First-principles data

At the HSE06-D3(BJ)//r²SCAN+rVV10 level, the reaction O-WF5* + HCOOH → O-WF4(O2CH)* + HF (co-reactant's ligand exchange; following O-H* + WF6 → O-WF5* + HF; the grafted W is bonded to one O of the surface) on α-cristobalite SiO2(101) with a single-silanol surface concentration of 4.9 × 10¹⁴ cm⁻² (simulation box cross-sectional area: 1.63 nm2) shows a lowest unoccupied orbital energy of the slab on the vacuum scale after the step, once any gaseous product has left of -4.89 eV.